DFT results

[r2SCAN+rVV10] Fe2SSe (space group P21/m), sheet, 2 layers (remark: doubtful): workfunction = 4.76 eV
[PBEsol+D3(BJ)] CdAl (space group R-3m), (10-10) slab, 5.1 Å thick: workfunction = 4.02 eV
[DFT (PBE)] PtHgPb4 (space group I422), (100) slab, 15.1 Å thick: workfunction = 3.78 eV
[r2SCAN+D3(BJ)-ATM] molybdenum mononitride (MoN) (space group P6_3/mmc), (10-10) slab, 9.8 Å thick: workfunction = 4.80 eV [expt.: MoN (phase not stated): work function 5.33 eV (capacitor top electrode material)]
[PBE+rVV10L] Li2Au5 (space group C2/m), (110) surface, 8.0 Å film: workfunction = 4.54 eV
[DFT (PBEsol)] rutile vanadium dioxide (space group P4_2/mnm), (100) slab, 11.3 Å thick: workfunction = 5.72 eV [expt.: VO2 (P21/c): work function 4.81 eV]
[DFT (PBE)] TaNbW2S8, 2D sheet: workfunction = 5.85 eV
[DFT (PBE)] half-Heusler MnPtSb, (110) slab, 4.4 Å thick: workfunction = 4.40 eV
[DFT (PBEsol)] ReFe3, (0001) film, about 10 Å thick ({0001} on the underlying hexagonal axes), with Ru for the outermost Fe (remark: doubtful): workfunction = 5.31 eV
[r2SCAN+rVV10] CuSn3O4 (space group Pmm2), 2D sheet, 1L nanosheet (remark: doubtful): workfunction = 4.98 eV
[DFT (PBE)] WGeSi (space group I4mm), (110) slab, 4.6 Å thick: workfunction = 4.48 eV
[rev-vdW-DF2] Fe2PCl (space group P4mm), 2D sheet, 2 monolayers (remark: doubtful): workfunction = 4.84 eV
[PBEsol+SOC] RuCuAl2 (space group P4/mmm), (110) slab, 10.7 Å thick: workfunction = 4.82 eV
[optB88-vdW] Fe2CoPd (space group Cmcm), (001) slab, 6.1 Å thick: workfunction = 4.69 eV
[optB88-vdW] Fe3Sn, (0001)-oriented film, approx. thickness 8 Å, Ge instead of the outermost Sn: workfunction = 4.52 eV
[DFT (LDA)] half-Heusler TiPtGe (space group F-43m), (110) slab, 4.2 Å thick: workfunction = 4.51 eV
[r2SCAN+D4] AuBi2 (space group Fm-3m), (111) surface, 4.1 Å film: workfunction = 4.11 eV
[DFT (LDA)] ScCoTeSe (space group P3m1), (11-20) slab, 7.4 Å thick: workfunction = 4.56 eV
[DFT (LDA)] Al (space group Fm-3m), (311) surface, 3.6 Å film: workfunction = 4.31 eV [expt.: Al (Fm-3m): work function 4.08 eV (approximate, electrode metal)]
[DFT (r2SCAN)] antifluorite Be2B (space group Fm-3m), (311) surface, 11.0 Å film: workfunction = 4.87 eV
[DFT (PBEsol)] NbNiAl2 (space group I-4m2), (100) slab, 7.5 Å thick: workfunction = 4.05 eV
[PBE+D3] CrB-type strontium monosilicide (space group Cmcm), (100) slab, 9.6 Å thick: workfunction = 3.24 eV
[PBE+D3(BJ)] HfSnSe4 (space group P2/m), 2D sheet, 2 monolayers: workfunction = 5.80 eV
[DFT (PBEsol)] niobium phosphide (NbP) (space group I4_1md), (110) slab, 8.2 Å thick: workfunction = 4.01 eV